DFT results

trigonal CsHgInCl$_6$ in P312, no. 149 / GGA-PBEsol / electron band mass 0.64 mₑ
Au2PbGa2 in P63/mmc / MACE-MPA-0 (machine-learned potential) (remark: without LO-TO splitting) / highest phonon wavenumber at q = 0 (without LO–TO splitting) 136 cm⁻¹
cubic La$_2$FeScSe$_6$ in Fm$\bar{3}$m, no. 225, in the unit cell of La$_2$FeAlSe$_6$ / r²SCAN (remark: doubtful) / net magnetic moment μ 0.10 μB/atom
MgPd4O8 in R-3m, +1.2% shear strain between [11-20] and [1-100] / r²SCAN / energy relative to the unstrained structure -13.31 meV per atom / stress in shear -4.104 GPa
hexagonal Y$_3$Ni$_2$Ag$_3$ in P$\bar{6}$2m, no. 189, (0001)-plane biaxial strain: -2% / LDA (remark: doubtful: the average over energy may be far from the value at the Fermi level itself, and can even change the other way) / density of states N(E) averaged over approximately E$_F$ ± 0.2 eV 0.702 states/eV per atom
SrCdTi2N4 in P4mm / HSE / ΔE$_f$ -1.09 eV atom⁻¹
Tl3ErV2O8 in P-3m1 / r²SCAN / net magnetic moment μ 0.21 μB/atom
cubic Rb$_2$LiCdF$_6$ in Fm$\bar{3}$m, no. 225, +1% (001) biaxial strain, out-of-plane dimension fixed / GGA-PBEsol / density of states N(E) averaged over approximately E$_F$ ± 0.2 eV 0.752 states/eV per atom / energy relative to the unstrained structure 0.385 meV per atom / direction-averaged in-plane stress σ$_{ip}$ (positive for tension) 0.924 GPa
orthorhombic ordered Cs$_{0.5}$Na$_{0.5}$BiTi$_2$O$_6$ in Amm2, no. 38, (001)-plane biaxial strain: -1% / GGA-PBEsol / volume 13.6 Å³ per atom
Mg2Sc6O in Fm-3m, at 1.5 GPa / HSE / calculated bandgap 0.00 eV
rhombohedral ordered Cd$_{0.25}$Zn$_{0.75}$O in R$\bar{3}$m, no. 166 / SevenNet-0+D3(BJ) (machine-learned potential) / C$_{44}$ 43.59 GPa / polycrystalline Poisson's ratio ν (Hill average) 0.382 / longitudinal wave velocity of the polycrystalline aggregate 5.737 km s⁻¹ / transverse sound velocity v$_t$ of the polycrystalline aggregate 2.510 km s⁻¹ / Debye temperature (elastic) 382.2 K
tetragonal Hf$_4$WC$_2$N$_3$ in I4mm, no. 107 / HSE / density of states N(E) averaged over approximately E$_F$ ± 0.2 eV 0.282 states/eV per atom